Crystal	Space group	Case	Theory	Remark	Result
Pt<sub>3</sub>RhNb	-	thin (001)-oriented layer, ~8 Å thick ({110} of the parent tetragonal lattice), outermost Nb replaced by Ta	HSE06	-	work function φ 4.97 eV
InGa6AlN8	P3m1	neutral Ga vacancy (site 2 of 6), 48-atom cell, from the pure elements	GGA-PBEsol	-	defect formation energy 7.19 eV
Ga<sub>2</sub>FeZr<sub>6</sub>	P-62m	lead replacing gallium (PbGa), 1 in every 6 substituted	r²SCAN	-	ΔE<sub>sub</sub> 0.48 eV
MnCN<sub>2</sub>	R-3m	sulfur replacing nitrogen (SN), 1 in every 16 substituted	r²SCAN	doubtful	net spin magnetization integrated over the cell 0.142 μ_B; maximum local spin moment 4.352 μ_B
Cs2WOBr3Cl2	Fmm2	-	GGA-PBEsol	-	mixing energy relative to Cs<sub>2</sub>WOBr<sub>5</sub> and Cs<sub>2</sub>WOCl<sub>5</sub> in the I4mm structure 3.320 meV per atom
LuLa<sub>3</sub>O<sub>6</sub>	Cm	-	r²SCAN	doubtful	hole effective mass (harmonic mean over directions) 2.708 m_0
MgHg4Te5	Cm	Br substituting for Te (site 5 of 5), 1 in 15	HSE06	-	calculated largest spacing between adjacent energy levels near the Fermi level 0.556 eV; calculated HOMO-LUMO gap 0.000 eV
In<sub>2</sub>PdLa<sub>2</sub>	C2/m	-	GGA-PBEsol	-	cell volume per atom 27.8 Å3/atom